Calculated properties

We ran MACE-MPA-0 (machine-learned potential) on Eu2InAl3 (R-3m, #166) and found that its lowest optical phonon frequency at Γ (imaginary shown as negative) is 87.58 1/cm. When CdZn6Se3Te4 (R3m, #160) is calculated with PET-MAD-S 1.6 (machine-learned potential), the lowest optical phonon frequency at Γ (imaginary shown as negative) is 22.78 1/cm.